In₃AlAs₃Sb [Pmm2, no. 25] by r2SCAN0 -> volume 28.0 Å³/atom
Li₂ScGaSe₄ [I4̄, no. 82] by AM05 -> lowest optical phonon at the zone centre (negative if imaginary) 62.29 cm⁻¹
Sc₃Ni₂Zn [P4/mmm, no. 123], -1.2% biaxial strain in the (100) plane by PET-OMat-S (machine-learned potential) -> lowest optical phonon at the zone centre (negative if imaginary) 88.78 cm⁻¹
InGa₂P₂As [I4̄m2, no. 119] by PBEsol+D3 (remark: doubtful: it includes the strain energy of another functional's geometry) -> formation energy -0.29 eV/atom